Calculated properties

Compound, Space group, Theory, Result
rhombohedral EuBaPBr, No. 160, r²SCAN+rVV10, 450 nm reflectance 24 %; 550 nm reflectance 21 %; 633 nm reflectance 22 %; 650 nm reflectance 22 %
tetragonal Pd2YCa2, No. 127, r2SCAN meta-GGA, interband imaginary permittivity ε″ at 0.5 eV 61; interband imaginary permittivity ε″ at 0.75 eV 33; interband imaginary permittivity ε″ at 1 eV 34; interband imaginary permittivity ε″ at 1.25 eV 29; interband imaginary permittivity ε″ at 1.5 eV 19; interband imaginary permittivity ε″ at 2 eV 14
orthorhombic Cd2Eu5Sb5F, No. 63, r²SCAN+rVV10, interband imaginary permittivity ε″ at 0.5 eV 8.6; interband imaginary permittivity ε″ at 0.75 eV 6.9; interband imaginary permittivity ε″ at 1 eV 7.8; interband imaginary permittivity ε″ at 1.25 eV 7.6; interband imaginary permittivity ε″ at 1.5 eV 4.9; interband imaginary permittivity ε″ at 2 eV 5.6
Ti2CoRh, P4/mmm, r2SCAN meta-GGA, Ti 3d partial density of states at the Fermi level per eV per Ti atom 0.95; Co 3d partial density of states at the Fermi level per eV per Co atom 0.23; Rh 4d partial density of states at the Fermi level per eV per Rh atom 0.48
orthorhombic Sn3Zn2Sr3, No. 63, r2SCAN meta-GGA, real dielectric function ε1(633 nm) 7.0; imaginary part of the relative permittivity at 633 nm 25
orthorhombic CuCoMg4La2, No. 38, r2SCAN meta-GGA, incompressibility 46 GPa
tetragonal CuPd3, No. 139, r2SCAN meta-GGA, ⟨q_Bader⟩(Pd) -0.10 e; ⟨q_Bader⟩(Cu) 0.29 e
Sr2PdPt3Zn4, P-4m2, r2SCAN meta-GGA, incompressibility 96 GPa
monoclinic C4H5N9Zn, No. 14, r²SCAN+rVV10, stiffness coefficient c44 9.5 GPa; stiffness coefficient c55 11.2 GPa; stiffness coefficient c66 5.4 GPa; stiffness coefficient c15 -5.6 GPa; stiffness coefficient c25 -10.0 GPa; stiffness coefficient c35 -5.4 GPa
monoclinic Zr2MnK2S6, No. 12, r²SCAN+rVV10, cell volume per atom 24 Å^3/atom
monoclinic Al2Ca3P4, No. 15, r2SCAN meta-GGA, stiffness coefficient c46 -6.5 GPa
TaNiRh, P63/mmc, r2SCAN meta-GGA, mean atoms-in-molecules (AIM) basin volume for Ta 12.7 Å³; mean atoms-in-molecules (AIM) basin volume for Ni 12.4 Å³; mean atoms-in-molecules (AIM) basin volume for Rh 16.3 Å³
PbEr2Se4, Pnma, r²SCAN+rVV10, mean atoms-in-molecules (AIM) basin volume for Pb 25.1 Å³; mean atoms-in-molecules (AIM) basin volume for Er 15.6 Å³; mean atoms-in-molecules (AIM) basin volume for Se 32.8 Å³
rhombohedral Mn2BiCsI8, No. 148, r²SCAN+U+rVV10, ⟨q_Bader⟩(Cs) 0.86 e; ⟨q_Bader⟩(Bi) 1.22 e; ⟨q_Bader⟩(Mn) 1.15 e; ⟨q_Bader⟩(I) -0.55 e
C26H18Br2N2Ni, P-1, r²SCAN+rVV10, "N 2p orbital occupancy per atom 3.2; nitrogen 2p band centre (filled states only, valence band top at zero) -5.51 eV; H 1s orbital occupancy per atom 0.7; hydrogen 1s band centre (filled states only, valence band top at zero) -5.66 eV; Ni 3d orbital occupancy per atom 8.6; nickel 3d band centre (filled states only, valence band top at zero) -1.29 eV"
Nb6MoRh, Pm-3, r2SCAN meta-GGA, 450 nm reflectance 64 %; 550 nm reflectance 67 %; 633 nm reflectance 68 %; 650 nm reflectance 68 %
Ba4GaSbO8, Cmmm, HSE06 hybrid DFT, theoretical direct band gap 4.34 eV; theoretical band gap including spin-orbit coupling 4.34 eV; theoretical min. direct gap (incl. SOC) 4.34 eV
tetragonal BiIn8Ca2, No. 123, r2SCAN meta-GGA, In 5s orbital occupancy per atom 1.3; In 5s-band center vs. EF (occupied states) -5.04 eV; In 5p orbital occupancy per atom 2.0; In 5p-band center vs. EF (occupied states) -2.88 eV; Bi 6s orbital occupancy per atom 1.8; Bi 6s-band center vs. EF (occupied states) -10.72 eV
tetragonal ZnMgCa4, No. 123, r2SCAN meta-GGA, cell volume per atom 33 Å^3/atom
triclinic ZnAg2CaF8, No. 2, r2SCAN meta-GGA, ΘCW -40 K
tetragonal TaRb2OF5, No. 107, r2SCAN meta-GGA, in-plane electron effective mass m*ab 13 m₀
triclinic Mn3Ca3N5, No. 2, r2SCAN meta-GGA, stiffness coefficient c45 2.9 GPa; stiffness coefficient c46 -10.6 GPa; stiffness coefficient c56 -5.7 GPa
monoclinic Ru2Ag3LiO6, No. 12, r2SCAN meta-GGA, rigidity modulus 36.3 GPa; Young's modulus E 99.1 GPa; Poisson's ratio 0.36; density 7.10 g/cm3; bulk modulus 114 GPa; universal anisotropy factor AU 4.6
tetragonal Al4CoBaSi2, No. 123, r2SCAN meta-GGA, density of electronic states at εF 0.29 per eV per atom
monoclinic Ge5F12, No. 14, r2SCAN meta-GGA, formation energy from the elements -2.3 eV atom⁻¹
triclinic C17H14Cl2N2O2, No. 2, r²SCAN+rVV10, electron mass 5° off the [10−1] direction 1.4 m₀; electron effective mass at 23° from the a axis 4.1 m₀; me* at 3° from the (010) plane normal 46 m₀
tetragonal Ga5CoNb, No. 123, r2SCAN meta-GGA, L* (CIELAB colour) 75; redness (a*) -3; b* 1; metric chroma C*ab 3
rhombohedral HgNa4As2, No. 166, HSE06 hybrid DFT, theoretical direct band gap 1.40 eV; theoretical band gap including spin-orbit coupling 1.13 eV; theoretical min. direct gap (incl. SOC) 1.32 eV
tetragonal GaAgSiO4, No. 82, r2SCAN meta-GGA, rigidity modulus 28.4 GPa; Young's modulus E 76.9 GPa; Poisson's ratio 0.35; density 4.58 g/cm3; bulk modulus 87.0 GPa; universal anisotropy factor AU 0.30
rhombohedral Ba4N2BrCl, No. 166, HSE06 hybrid DFT, theoretical VBM–CBM gap 1.9 eV
monoclinic V3SIBr6, No. 8, r²SCAN+U+rVV10, I quadrupolar coupling magnitude 57.1 MHz; highest zero-field quadrupole resonance frequency of the I nuclei 16.2 MHz
orthorhombic Pt3Ir2V3, No. 71, r2SCAN meta-GGA, DOS(EF) (with SOC) 0.65 per eV per atom; atomization energy per atom with SOC 5.82 eV atom⁻¹